Simulation summary

* hafnium(IV) oxide in Pca21, defect pair of Sc at the Hf position and Y at the Hf position: HSE06 hybrid DFT (remark: the host may rearrange around Sc_Hf–Y_Hf(0)) net spin moment (charge 0) 0 μB